- Lu5Sc3Te in P-62m: SevenNet-0 (machine-learned potential) ΘD (elastic) 147.5 K
- C3Ti2V in Immm, no. 71: DFT (PBEsol) mean atomic volume 9.5 Å³ per atom